Calculations on the aqueous equilibrium [Co(H2O)6]²⁺ + Cl⁻ ⇌ [CoCl(H2O)5]⁺ + H2O with ωB97M-V/SMD//B3LYP-D4 with 12 explicit outer waters (remark: this method missed its lab check; the method's mean absolute error on like measurements is 1.8 log units) yield a common logarithm of the equilibrium binding constant at 25 °C of 1.1 and a standard-state reaction Gibbs free energy (25 °C) of -6.4 kJ/mol.

Calculations on an In atom (neighbours O at 2.10, 2.16, 2.17, 2.18, 2.28 and 2.32 Å; nearest metal Zn at 3.10 Å; 3.83 Å from the defect) at interstitial H (charge +1; as a hydroxyl; nearest metals In at 2.5 Å, In at 2.6 Å, In at 2.9 Å, In at 3.2 Å and Zn at 3.2 Å) in amorphous In-Zn oxide (In:Zn = 1:1) with r2SCAN (remark: such values missed their lab check, which had only other elements; a learned potential made the glass; includes a lasting rearrangement of the glass) yield a ¹¹⁵In NMR quadrupolar coupling parameter C_Q of 55 MHz and an EFG asymmetry parameter η of 0.34.

Calculations on individual V atom on substrate-free graphene with an isolated C monovacancy (saddle-point geometry for through-sheet diffusion) with r2SCAN+rVV10 yield a d⊥ from the sheet mid-plane of 0.26 Å, a Bader effective charge of V, positive for electron loss of 1.48 e, a μ_V (Hirshfeld) of 0.94 Bohr magnetons, a net spin moment of 1 Bohr magnetons, a nearest-neighbour V–C distance of 1.79 Å and a sheet deformation energy of 2.76 eV.

With HSE06, we obtain for a Zn monovacancy adjacent to interstitial H in IGZO [P2/m, no. 10] (no cation disorder, net spin moment per supercell 1 μB in charge state +2 and 0 μB in charge state +1) (remark: such energies were too low in their lab check) a vertical transition energy for radiative electron capture, initial charge state +2 of 1.57 eV and a vertical excitation energy from the VBM to the defect level, initial charge state +2 of 1.45 eV.

Calculations on a (001) MgO/CaO superlattice in the rock-salt structure (alternating 1 and 1 cation planes, zero stress) with r2SCAN+rVV10 (remark: not checked against measurements) yield an energy relative to 0.5 rock-salt MgO + 0.5 rock-salt CaO of 359.8 meV per formula unit.

Calculations on the reaction SiH2Cl* → SiH2* + Cl* (decomposition of an adsorbed fragment; the group's Cl moves to a surface Si atom that is three or more bonds from its site, and its Si atom bonds to a surface Si atom that is two bonds from its site) at the two atoms of one dimer (Si-SiH2Cl and Si-Cl) on otherwise clean Si(001)-2×1, with one C atom in the nearest like top site that isn't bonded to the site (2.36 nm² cell) with transition-state theory on rev-vdW-DF2//r2SCAN+rVV10 (remark: r2SCAN+rVV10 missed its lab check on barriers; a state with two lone dangling bonds may have a lower, spin-polarized form) yield a log10 of the rate constant in s⁻¹ at 400 °C of 7.8, a log10 of the rate constant in s⁻¹ at 600 °C of 8.7, a log10 of the rate constant in s⁻¹ at 800 °C of 9.3 and a log10 of the rate constant in s⁻¹ at 1000 °C of 9.7.

Calculations on a free-standing (101) film of 6 cation layers cut from tetragonal (P42/nmc) HfO2 (indexed on a 3.6 × 3.6 × 5.2 Å cell, bare, doped with 1 La for Hf and 1 F for O per 45 Å² cell, dopants in the middle layers) with LDA on r2SCAN+rVV10 geometries (remark: not checked against measurements; the doped film is only metastable) yield a solution energy (taking up hexagonal La2O3 and HF and giving off monoclinic HfO2 and H2O) of -0.788 eV per La and a magnitude of the dopant-induced change in the vacuum potential step across the slab of 0.26 eV.

Calculations on an O atom (bonded to 1 In and 4 Zn; to 2 In and 3 Zn without the defect; 2.77 Å from the defect) at interstitial H (charge -1; as H on metal; nearest metals In at 1.9 Å, In at 1.9 Å, In at 3.1 Å, Zn at 3.1 Å and Zn at 3.2 Å) in amorphous In-Zn-O with In:Zn = 1:2 with r2SCAN (remark: such values missed their lab check; a learned potential made the glass; usually not the lowest form at this charge) yield a ¹⁷O quadrupole coupling constant (C_Q) of 3.10 MHz and an EFG asymmetry parameter η of 0.77.

With optB88-vdW//rev-vdW-DF2, we obtain for the reaction PFO* → PF* + O* on Ru(0001) (remark: the same calculation in rev-vdW-DF2 missed its lab check) an energy barrier for the surface reaction from the adsorbed initial state of 1.00 eV.

With RPBE ΔSCF on r2SCAN+rVV10 geometries, we obtain for a Ta atom (in C8H24N4Ta; bonded to 4 N, and to 2 O of the surface) of reacted Ta(NMe2)5 (split into C8H24N4Ta (on Mo and O) and C2H6N (on Mo)) on half-monolayer (2×1) phase of O in triply coordinated sites on Mo(110) (adsorbed at a surface density of 0.89 × 10¹⁴ per cm²) (remark: its lab check passed, but had no case like this; its calibration, in a metal, may not carry over; other products may be lower; less sure for a transition metal in a compound) a BE(Ta 4f7/2) relative to the Fermi edge with single-line experimental calibration of 24.93 eV.

Calculations on BHCl2 adsorbed on Rh(211) with optB88-vdW//rev-vdW-DF2 (remark: the same calculation in rev-vdW-DF2 missed its lab check on binding energies; some starts fell apart, so it may be short-lived) yield an adsorption Gibbs free energy ΔG_ads(T, p) at T = 200 °C and p = 10 Pa, harmonic approximation of -0.72 eV, an adsorption Gibbs free energy ΔG_ads(T, p) at T = 300 °C and p = 10 Pa, harmonic approximation of -0.46 eV and an adsorption Gibbs free energy ΔG_ads(T, p) at T = 400 °C and p = 10 Pa, harmonic approximation of -0.21 eV.

With transition-state theory on r2SCAN+rVV10, we obtain for bis(ethylcyclopentadienyl)ruthenium adsorbed on a full inhibitor layer of trimethoxy(propyl)silane (bound by Si(nPr)(OMe)3 → SiC5H13O2* + CH3O*; 1.7 per nm²), less one molecule per cell, on bare TiN(100) (1.78 nm² cell) (remark: not checked against measurements; its electronic state is in doubt; with estimated vibrations) an activation energy for molecular desorption from the Arrhenius equation at 250 °C of 0.97 eV, a log10 of the desorption prefactor of the molecularly adsorbed species in s⁻¹ at 250 °C of 18.2, a log10 of the molecular desorption rate constant in s⁻¹ at 150 °C of 6.7, a log10 of the molecular desorption rate constant in s⁻¹ at 250 °C of 8.9 and a log10 of the molecular desorption rate constant in s⁻¹ at 350 °C of 10.4.

Calculations on the dissociation of gaseous C2Cl4 into two CCl2 fragments (parent molecule: tetrachloroethylene) with r2SCAN-D4//ωB97X-D3(BJ) (remark: not checked against measurements) yield a bond dissociation energy D_0 of 4.89 eV.

With transition-state theory on ωB97M-V//r2SCAN+rVV10, we obtain for the etch step (*O)2Si(OH)2 + HF(g) → (*O)2SiF(OH) + H2O(g) (HF replacing OH) on α-quartz SiO2(0001) with 9.7 OH per nm², all in geminal Si(OH)2 pairs (1.44 nm² slab cell) (remark: r2SCAN+rVV10 missed its lab check on barriers) a log10(rate/s⁻¹) per free site, from the gas at 1 Torr and 25 °C of -9.0, a log10(rate/s⁻¹) per free site, from the gas at 1 Torr and 250 °C of -4.2, a log10(rate/s⁻¹) per free site, from the gas at 1 Torr and 600 °C of -1.7, a log10 of the kinetic constant in s⁻¹ for the adsorbed molecule passing over the barrier at 25 °C of -6.0, a log10 of the kinetic constant in s⁻¹ for the adsorbed molecule passing over the barrier at 250 °C of 1.9 and a log10 of the kinetic constant in s⁻¹ for the adsorbed molecule passing over the barrier at 600 °C of 6.0.

With harmonic transition-state theory on rev-vdW-DF2, we obtain for the reaction Ti(C2H5)CpCl2* + H* → TiCpCl2* + C2H6* on Al-terminated Al3Ti(110) (remark: this method missed its lab check on barriers; the barrier may be far too high, as the path may not begin at the reactant's lowest pose; the path may not begin at the reactant's pose) a common logarithm of the rate constant of the back reaction in s⁻¹ per site, at 300 °C and unit coverages of -6.8.

With r2SCAN+rVV10, we obtain for wurtzite AlN with Y on 16.7% of the cation sites (stress-free, one quasi-random Al40Y8N48 cell) a volume per cation site of 22.84 Å³, a c/a ratio of 1.574 and an average internal parameter u of 0.3868.

With scalar-relativistic CCSD(T), we obtain for a neutral I atom interacting with a neutral Ta atom in vacuum (spin treatment: unrestricted, state: lowest found) (remark: unlike r2SCAN's) a Nα − Nβ at R = 1.5 Å of 2, a Nα − Nβ at R = 1.6 Å of 2, a Nα − Nβ at R = 1.8 Å of 2 and a Nα − Nβ at R = 2.2 Å of 2.

With PBE0-D3(BJ)//ωB97X-D3(BJ), we obtain for the gas-phase dissociation GaHMe → GaH + CH3 (remark: not checked against measurements) a bond dissociation energy D_0 of 1.52 eV.

Calculations on gaseous TeOBr2 (name: dibromooxotellurium) with ωB97X-D3(BJ) yield a ZPE correction of 0.121 eV.

Calculations on the etch step (*Si)2GeF2 + HF(g) → (*Si)GeF3 + *SiH (HF breaking the Ge-Si back bond; once the site has reacted with 1 F2; Ge in place of the reacting Si atom) on silicon (100)-(2×1) with a single fluorine on each dimer atom (1.18 nm² slab cell) with ωB97M-V//r2SCAN+rVV10 with a CCSD(T) cluster correction (remark: not checked against measurements) yield a pre-reaction adsorption energy, negative for a bound state of -0.34 eV and an E(product) − E(separated reactants) of -0.22 eV.

With optB88-vdW//r2SCAN+rVV10, we obtain for the reaction Ru(EtCp)(NC4H4) → C11H12NRu* + H* (by C-H scission; Ru(EtCp)(NC4H4) = (ethylcyclopentadienyl)(pyrrolyl)ruthenium) on Cu2O(100) with 5.6 bridging OH per nm² (a model of copper's native oxide) (1.43 nm² cell) (remark: not checked against measurements) a reaction energy to the adsorbed products, relative to the separated reactants of -0.49 eV.

With transition-state theory on rev-vdW-DF2 on r2SCAN+rVV10 geometries, we obtain for one NH3 molecule in a-Si:H with C_H = 10 at.% (simulation cell: H12Si108) (remark: not checked against measurements; a learned potential made the glass; for the intact gas, which may also react with the glass; uncertain by an order of magnitude or more; a real film may be far more permeable; in some cells the gas only turns or shifts at the saddle, or the barrier is only a lower bound for its path, or a lower path may be missing, or the top is approximate, as no saddle converged, or what the saddle joins is unconfirmed, or another electronic state may be lower) a base-10 logarithm of the dilute-gas permeability P in mol/(m s Pa) at 200 °C, median across 5 cells of -43.2 and a base-10 logarithm of the dilute-gas permeability P in mol/(m s Pa) at 400 °C, median across 5 cells of -35.0.

Calculations on an orthorhombic (Pca2_1) Hf0.5Zr0.5O2(111) ferroelectric capacitor with Ru(0001) electrodes at zero bias (6-cation-layer ordered-alloy film, hcp Ru coherently strained to it, single domain, abrupt interfaces, cubic fluorite as the polarization reference, 1/2 F added at the top contact per cation of the outermost layer, polarized downward) with PBEsol with a finer k-mesh on r2SCAN+rVV10 geometries (remark: not checked against measurements; includes any change in the interface's reconstruction) yield an energy change from the stoichiometric interface (relative to F2 at 0 K, uncorrected) of -3.06 eV per F added.

Calculations on an O atom (bonded to 3 In and 1 Ga; 2.67 Å from the defect) at interstitial H (charge -1; as H on metal; nearest metals In at 1.8 Å, In at 2.1 Å, Ga at 3.3 Å, Zn at 3.4 Å and In at 3.6 Å) in amorphous In-Ga-Zn-O (In:Ga:Zn = 2:2:1) with r2SCAN (remark: not checked against measurements; a learned potential made the glass; usually not the lowest form at this charge; without the cell's charged background, about 0.2 eV higher per unit of positive charge; with the core hole its sign may differ) yield an initial-state oxygen 1s core-electron binding energy minus its mean value in the film without defects of -0.51 eV and an initial-state O 1s core-level binding energy shift relative to the same atom in the defect-free structure of -0.59 eV.